| Formula | Space group | System | Method | Remark | Substitution energy E_sub [eV] |
|---|---|---|---|---|---|
| Ca2PdZn4Si3 | #115 | point defect Ga_Zn (site 3 of 3), 1 in every 12 substituted | DFT (r2SCAN) | - | -0.28 |
| Y5P4Sb | #166 | point defect C_P (site 1 of 2), 1 in every 12 substituted | hybrid DFT (HSE06) | - | 3.81 |
| HfGe2SiO8 | C2/m | Sb substituting for Ge, 1 in 4 | PET-MAD-S 1.6 (machine-learned potential) | - | 2.21 |
| Ir3Ni5Si8 | #8 | point defect Pt_Ir (6-fold site), 1 in every 6 substituted | r2SCAN-L | doubtful: it includes the strain energy of another functional's geometry | 0.26 |
| Ti2Pt2Se7Te | #6 | point defect Mo_Pt (next to 5 Se and 1 Te), 1 in every 4 substituted | PET-OMat-S (machine-learned potential) | doubtful: it includes the strain energy of another functional's geometry | 0.59 |
| ZrPdNiSn | #216 | point defect Hf_Zr, 1 in every 8 substituted | DFT (r2SCAN) | - | 0.13 |
| 6R-tantalum diselenide | #160 | point defect I_Se (site 3 of 4), 1 in every 16 substituted | HSE06+D3(BJ) | doubtful: it includes the strain energy of another functional's geometry | -0.04 |
| Mg4Pd3In | #123 | point defect Ag_Mg, 1 in every 16 substituted | MACE-MPA-0 (machine-learned potential) | - | 0.67 |